Crystal	Symmetry	Case	Functional	Result
gas-phase ligand-exchange reaction TiBr₄ + SiH₂Cl₂ → TiHBr₃ + SiHBrCl₂	-	-	ωB97X-D3(BJ)	Ti-H distance (new bond in the first product) 1.65 Å; Ti-H Mayer bond order (new bond in the first product) 0.97; Hirshfeld charge on the Ti in the first product 0.34 e; Si-Br distance (new bond in the second product) 2.19 Å; Si-Br Mayer bond order (new bond in the second product) 1.21; Hirshfeld charge on the Si in the second product 0.33 e
Mo	Im-3m	Ti-H pair (Ti on Mo's site and interstitial H), 108-site supercell	DFT-r2SCAN	Ti-H distance (in the most stable configuration found) 1.83 Å
gaseous TiHF3	-	name: trifluorohydridotitanium	ωB97X-D3(BJ)	Ti-H distance 1.666 Å; Ti-F distance (center to ligand) 1.745 Å; F-Ti-F angle 113 degrees; F-Ti-H angle 105 degrees
gaseous TiHF3⁺	-	doublet, rearranged, cation of: trifluorohydridotitanium	ωB97X-D3(BJ)	Ti-H distance 2.903 Å; shortest Ti-F distance 1.732 Å
gaseous TiH2Cl2⁻	-	doublet, anion of: dichlorodihydridotitanium	ωB97X-D3(BJ)	Ti-H distance (center to ligand) 1.754 Å; Ti-Cl distance (center to ligand) 2.304 Å; Cl-Ti-Cl angle 125 degrees; smallest Cl-Ti-H angle 105 degrees; largest Cl-Ti-H angle 106 degrees; H-Ti-H angle 109 degrees
the gas-phase ligand exchange TiCpCl3 + Si2H6 → TiHCpCl2 + SiH3SiH2Cl	-	-	ωB97X-D3(BJ)	Ti-H distance (new bond in the first product) 1.65 Å; Ti-H Mayer bond order (new bond in the first product) 0.93; Hirshfeld charge on the Ti in the first product 0.33 e; Si-Cl distance (new bond in the second product) 2.06 Å; Si-Cl Mayer bond order (new bond in the second product) 1.11; Hirshfeld charge on the Si at the reaction site in the second product 0.25 e
gas-phase ligand-exchange reaction Ti(CH₃)Cl₃ + AlH₃ → TiHCl₃ + AlH₂(CH₃)	-	-	ωB97X-D3(BJ)	Ti-H distance (new bond in the first product) 1.65 Å; Ti-H Mayer bond order (new bond in the first product) 0.97; Hirshfeld charge on the Ti in the first product 0.44 e; Al-C distance (new bond in the second product) 1.95 Å; Al-C Mayer bond order (new bond in the second product) 1.07; Hirshfeld charge on the Al in the second product 0.52 e
gaseous TiHCl	-	name: chlorohydridotitanium	ωB97X-D3(BJ)	Ti-H distance 1.768 Å; Ti-Cl distance 2.249 Å; Cl-Ti-H angle 135 degrees
gaseous TiHF2⁻	-	triplet, anion of: difluorohydridotitanium	ωB97X-D3(BJ)	Ti-H distance 1.833 Å; Ti-F distance (center to ligand) 1.878 Å; F-Ti-F angle 132 degrees; F-Ti-H angle 114 degrees
the gas-phase ligand exchange TiF4 + AlH(CH3)2 → TiHF3 + Al(CH3)2F	-	-	ωB97X-D3(BJ)	Ti-H distance (new bond in the first product) 1.67 Å; Ti-H Mayer bond order (new bond in the first product) 0.97; Hirshfeld charge on the Ti in the first product 0.75 e; Al-F distance (new bond in the second product) 1.67 Å; Al-F Mayer bond order (new bond in the second product) 1.06; Hirshfeld charge on the Al in the second product 0.65 e
gas-phase ligand-exchange reaction TiI₄ + AlH₃ → TiHI₃ + AlH₂I	-	-	ωB97X-D3(BJ)	Ti-H distance (new bond in the first product) 1.65 Å; Ti-H Mayer bond order (new bond in the first product) 0.97; Hirshfeld charge on the Ti in the first product 0.24 e; Al-I distance (new bond in the second product) 2.45 Å; Al-I Mayer bond order (new bond in the second product) 1.20; Hirshfeld charge on the Al in the second product 0.46 e
the gas-phase ligand exchange Ti(CH3)Cl3 + BH3 → TiH(CH3)Cl2 + BH2Cl	-	-	ωB97X-D3(BJ)	Ti-H distance (new bond in the first product) 1.68 Å; Ti-H Mayer bond order (new bond in the first product) 0.97; Hirshfeld charge on the Ti in the first product 0.47 e